Computed values

* (101) surface of α-cristobalite SiO<sub>2</sub> with a single-silanol density of 4.9 nm⁻², etch step (*O)3SiF + HCl(g) + NH3(g) → (*O)2SiClF + *OH + NH3(g) (HCl breaking the Si-O back bond, with NH3 as the proton's relay), supercell cross-section 1.63 nm²: r²SCAN+rVV10 (remark: the saddle covers only a later part of the step; so low a frequency is only rough) ν<sub>imag</sub>(TS) (lower bound) 84 cm-1
* H-terminated Si(111) with one H per top-layer Si atom, etch step (*Si)GeH2Cl + HF(g) + H2O(g) → *SiH + GeH2ClF(g) + H2O(g) (HF breaking the last Ge-Si back bond, with H2O as the proton's relay), 1.15 nm^2 surface supercell: r²SCAN+rVV10 lower bound on ν‡, the imaginary frequency at the saddle point 223 cm-1